Calculated properties

ZnO, substitutional C on the O site, 1×10²⁰ cm⁻³ defects in the +4 charge state, C displaced on relaxation into an interstitial–vacancy-like pair, without phonon–carrier scattering | HSE06 (partly with r2SCAN force constants) + T-matrix and Boltzmann transport (remark: the same calculation in r2SCAN missed its lab check on dopants that give free carriers; the defect's scattering is probably a little low; from a small supercell, whose images affect the defect strongly; rough, as an atom is too loosely held to be harmonic; the force constants are rough) | mean phonon-defect scattering rate from the force-constant change alone (1.5 THz): 170 ns⁻¹ | mean phonon-defect scattering rate from the force-constant change alone (2 THz): 110 ns⁻¹ | mean phonon-defect scattering rate from the force-constant change alone (3 THz): 180 ns⁻¹ | mean phonon-defect scattering rate from the force-constant change alone (4 THz): 170 ns⁻¹
ZnSe, substitutional C on the Zn site, N_defect = 1E+20 cm-3, zero defect charge | r2SCAN + T-matrix and Boltzmann transport (remark: this method missed its lab check) | mean phonon-defect scattering rate from the force-constant change alone (0.5 THz): 0.56 ns⁻¹ | mean phonon-defect scattering rate from the force-constant change alone (1 THz): 20 ns⁻¹ | mean phonon-defect scattering rate from the force-constant change alone (1.5 THz): 100 ns⁻¹ | mean phonon-defect scattering rate from the force-constant change alone (2 THz): 39 ns⁻¹ | mean phonon-defect scattering rate from the force-constant change alone (3 THz): 28 ns⁻¹